According to MS2, a sheet of NbW2S5Se (space group Cm) (2 layers) has a computed energy gap of 0.00 eV.
At the PBE+D3(BJ) level, a two-dimensional structure of In₂TeSe (space group R3m) (2-layer slab) shows a computed energy gap of 0.77 eV.
At the DFT (PBEsol) level, a sheet of Ge3H (with Cl for the outermost H) shows a computed energy gap of 0.28 eV.
At the LAK level, HgCsSbS₃ (space group Cmc2₁) shows a computed energy gap of 1.71 eV.
According to HSE06@PBE, the (11-20) face of CaSr₂F₆ (space group P-3m1) (5.9 Å thick) has a computed energy gap of 7.28 eV.
At the DFT (PBE) level, Ga₂FeMnF₁₀ (space group C2/m) shows a computed energy gap of 0.71 eV.
At the r2SCAN meta-GGA level, the (001) face of FeSi-type cobalt monosilicide (8.9 Å thick) shows a computed energy gap of 0.00 eV.
According to r2SCAN meta-GGA, a two-dimensional structure of VHfS₄ (space group C2/m) (layer count 1) has a computed energy gap of 0.00 eV.
According to PBEsol+SOC, the (11-20) surface of SnCSi6 (space group R3m) (11.2 Å film) has a computed energy gap of 0.00 eV.
At the r2SCAN+D4 level, Cu2InGaO4 (space group P-3m1) shows a computed energy gap of 0.61 eV.
According to PBE+D4, the (101) face of bismuth oxytelluride (space group I4/mmm) (11.4 Å thick) has a computed energy gap of 0.63 eV.
According to DFT (PBEsol), rutile hafnium oxide has a computed energy gap of 3.75 eV. In the lab, HfO2 (monoclinic, P21/c) shows a band gap of 5.8 eV.
At the DFT-LDA level, the (010) surface of HfSnO4 (space group Cmmm) (6.8 Å film) shows a computed energy gap of 2.49 eV.
According to GLLB-SC, the (001) face of rutile titanium dioxide (space group P4₂/mnm) (4.4 Å thick) has a computed energy gap of 3.19 eV. Measurements on bulk TiO2 (rutile, P42/mnm) find a band gap of 3.02 eV (indirect).
At the HSE06@PBE level, SnPbO₂ (space group P2₁/m) shows a computed energy gap of 1.13 eV.
According to r2SCAN+D3(BJ), a two-dimensional structure of 3R-niobium disulfide (4-layer slab) has a computed energy gap of 0.00 eV. Measurements on bulk NbS2 (phase not stated) find a band gap of 0 eV (a metal, no gap).
According to PW91, Pb₃STe₂ (space group I4/mmm) has a computed energy gap of 0.25 eV.
At the HSE06@PBE level, BiCdO₂Cl (space group P2₁/m) shows a computed energy gap of 3.99 eV.
At the HSE06@PBE level, the (010) surface of GeSi2N4 (space group P21/m) (4.5 Å film) shows a computed energy gap of 1.76 eV.
According to DFT (PBE), Y2ScInN4 (space group R-3m) has a computed energy gap of 0.86 eV.
At the HSE06@PBE level, the (001) face of AlGaInN₃ (space group P2₁) (9.8 Å thick) shows a computed energy gap of 2.79 eV.
At the HSEsol level, rock-salt SnSe (space group Fm-3m) shows a computed energy gap of 0.18 eV. In experiments on SnSe (orthorhombic, Pnma), the band gap is 0.9 eV.
According to PBE+rVV10L, a (010) slab of NiFeB₂ (~7 Å thick, indexed on the ordered crystal's axes) has a computed energy gap of 0.00 eV.
At the DFT (PBEsol) level, WTaGeSi3 (space group P4mm) shows a computed energy gap of 0.00 eV.
According to HSE06@PBE, Mg₂GeSiN₄ (space group Pc) has a computed energy gap of 4.85 eV.
At the DFT (PBE) level, the (11-20) face of GaCu₂Ba (space group R-3m) (4.3 Å thick) shows a computed energy gap of 0.00 eV.
At the DFT-LDA level, a two-dimensional structure of GaInSeTe (space group R3m) (4-layer slab) (remark: doubtful: the gap is so narrow that the bands may be crossed or inverted) shows a computed energy gap of 0.04 eV.
At the r2SCAN+rVV10 level, a two-dimensional structure of Bi₂SSe₂ (space group R-3m) (2-layer slab) shows a computed energy gap of 0.86 eV.
At the AM05 level, a (11-20) film of CoPd (about 8 Å thick) shows a computed energy gap of 0.00 eV.
At the HSE06@PBE level, MgZn2CdO4 (space group Pm) shows a computed energy gap of 2.41 eV.
At the DFT (PBE) level, InGaAlP3 (space group Imm2) shows a computed energy gap of 1.36 eV.
At the LDA+U level, the (001) surface of karrooite (MgTi2O5) (space group Cmcm) (15.0 Å film) shows a computed energy gap of 2.59 eV. Experiment gives bulk MgTi2O5 (Cmcm) a band gap of 3.6 eV (298 K).